DFT results

With PBEsol, we obtain for Ca-doped monoclinic Hf₀.₅Zr₀.₅O₂ (P21/c) with Ca on 6.25% of cation sites and charge-compensating vacancies on 3.12% of O sites (εxx = εyy = 0% referred to the polar phase's (111) plane, this phase's own lowest-energy orientation, one SQS realization, Hf₁₅Zr₁₅Ca₂O₆₂) (remark: not checked against measurements; the monoclinic phase is strongly distorted) a shortest edge of the pseudocubic cell of 5.089 Å, a middle edge of the pseudocubic cell of 5.173 Å and a longest edge of the pseudocubic cell of 5.390 Å.
Calculations on dysprosium-doped tetragonal HfO₂ (space group P42/nmc) with Dy on 6.25% of its cation sites and compensating vacancies on 1.56% of its O sites (stress-free, Hf₃₀Dy₂O₆₃ SQS supercell, one configuration) with r2SCAN+rVV10 (remark: not checked against measurements) yield a shortest edge of the pseudocubic cell of 5.066 Å, a middle edge of the pseudocubic cell of 5.075 Å and a longest edge of the pseudocubic cell of 5.154 Å.
Calculations on orthorhombic Pbcn Hf₀.₅Zr₀.₅O₂ (εxx = εyy = -3% referred to the polar phase's (001) plane, this phase's own lowest-energy orientation, one SQS realization, Hf₁₆Zr₁₆O₆₄) with r2SCAN (remark: not checked against measurements) yield a shortest edge of the pseudocubic cell of 4.899 Å, a middle edge of the pseudocubic cell of 5.109 Å and a longest edge of the pseudocubic cell of 5.818 Å.
With PBEsol, we obtain for (Ga, Ta)-codoped t-ZrO₂ (P42/nmc) with dopants on 12.5% and 12.5% of cation sites, respectively (stress-free, Zr₂₄Ga₄Ta₄O₆₄ SQS supercell, one configuration) (remark: not checked against measurements) a shortest edge of the pseudocubic cell of 5.028 Å, a middle edge of the pseudocubic cell of 5.033 Å and a longest edge of the pseudocubic cell of 5.218 Å.
Calculations on tetragonal (P42/nmc) Hf0.5Zr0.5O2 with Se on 3.12% of the anion sites (stress-free, Hf₁₆Zr₁₆O₆₂Se₂ SQS supercell, one configuration) with PBEsol (remark: not checked against measurements; the tetragonal cell is distorted, and is tetragonal only on average) yield a shortest edge of the pseudocubic cell of 5.113 Å, a middle edge of the pseudocubic cell of 5.136 Å and a longest edge of the pseudocubic cell of 5.263 Å.
With LDA, we obtain for antipolar orthorhombic Pbca HfO₂ with a magnesium cation fraction of 3.12% and a compensating oxygen-vacancy concentration of 1.56% of O sites (εxx = εyy = -2% referred to the polar phase's (001) plane, this phase's own lowest-energy orientation, one SQS realization, Hf₃₁MgO₆₃) (remark: not checked against measurements) a shortest edge of the pseudocubic cell of 4.876 Å, a middle edge of the pseudocubic cell of 5.070 Å and a longest edge of the pseudocubic cell of 5.180 Å.
Calculations on antipolar Pbca ZrO₂ co-doped with 3.12% Sc on the cation sublattice and 1.56% F on the anion sublattice (stress-free, Zr₃₁ScO₆₃F SQS supercell, one configuration) with r2SCAN (remark: not checked against measurements) yield a shortest edge of the pseudocubic cell of 5.044 Å, a middle edge of the pseudocubic cell of 5.100 Å and a longest edge of the pseudocubic cell of 5.267 Å.
With r2SCAN+rVV10, we obtain for ZrO₂ in the tetragonal P42/nmc phase with 6.25% cerium substitution on the cation sublattice (εxx = εyy = -1% referred to the polar phase's (001) plane, this phase's own lowest-energy orientation, one SQS realization, Zr₃₀Ce₂O₆₄) (remark: not checked against measurements) a shortest edge of the pseudocubic cell of 5.037 Å, a middle edge of the pseudocubic cell of 5.121 Å and a longest edge of the pseudocubic cell of 5.236 Å.